Simulation summary

crystal  symmetry  theory  lowest optical phonon frequency at Γ (imaginary shown as negative) [cm^-1]
InAlPAs  R3m  r2SCAN meta-GGA  48.67